amorphous SiO₂ surface bearing 4.1 OH groups per nm², reaction O-H* + Hf(MeCp)2Me2 → O-Hf(MeCp)Me2* + MeCpH (Hf(MeCp)2Me2 = dimethylbis(methylcyclopentadienyl)hafnium), surface cell area 1.45 nm², p = 10 Pa
functional: transition-state theory on ωB97M-V//r2SCAN+rVV10
remark: r2SCAN+rVV10 missed its lab check on sticking probabilities; one patch of a glass that a learned potential made; the saddle may be that of another motion; the slab has a lower form; with estimated vibrations
base-10 logarithm of the per-site net rate in s⁻¹ at 150 °C, assuming no competing reactions: -5.4
base-10 logarithm of the per-site net rate in s⁻¹ at 250 °C, assuming no competing reactions: -4.8
base-10 logarithm of the per-site net rate in s⁻¹ at 350 °C, assuming no competing reactions: -4.4
base-10 logarithm of the per-site net rate in s⁻¹ at 450 °C, assuming no competing reactions: -4.1

amorphous Si3N4 with 4.3 NH2 and 4.3 NH per nm², reaction [C5H7O2]* + Hf(MeCp)2Me(OMe) → Me* + [C5H7O2]Hf(MeCp)2(OMe) (Hf(MeCp)2Me(OMe) = methoxo(methyl)bis(methylcyclopentadienyl)hafnium) at a full inhibitor layer of acetylacetone (enol) (bound by Hacac + NH2* → C5H7O2* + NH3; 3.4 per nm²), less one molecule per cell,, 1.16 nm² cell, gas at 10 Pa
functional: transition-state theory on ωB97M-V//r2SCAN+rVV10
remark: not checked against measurements; a higher saddle may lie on the way; an unconfirmed saddle; its edge-sharing tetrahedra may be unusually reactive; one patch of a glass that a learned potential made; the slab has a lower form; with estimated vibrations
base-10 logarithm of the per-site net rate in s⁻¹ at 150 °C, assuming no competing reactions: -34.9
base-10 logarithm of the per-site net rate in s⁻¹ at 250 °C, assuming no competing reactions: -29.2
base-10 logarithm of the per-site net rate in s⁻¹ at 350 °C, assuming no competing reactions: -25.3